First-principles data

interstitial O near the a-SiO2/a-InGaZnO4 interface (1.8 Å into the amorphous InGaZnO4 from interface 1, bonded to 1 In + 1 Si + 1 Zn at charge +2, bonded to 1 In + 1 Si + 1 Zn at charge -2) was studied in TASK (remark: one site in one model; shallow levels aren't counted; includes a wider rearrangement of the stack; the defect moves or rebonds away from this site; its depth differs with its charge), where its stable charge state q at E_F = E_V (amorphous InGaZnO4) equals 2 e and its stable defect charge for the Fermi level at the bottom of the conduction band of amorphous InGaZnO4 equals -2 e.
Within HSE06 hybrid DFT, N_O with added F near the a-Al2O3/a-InGaZnO4 interface (z = 6.5 Å into amorphous InGaZnO4, with z = 0 at interface 1) (remark: one site in one model; shallow levels aren't counted; includes a wider rearrangement of the stack; its depth differs with its charge) is found to have a stable charge state q at E_F = E_V (amorphous InGaZnO4) of 6 e.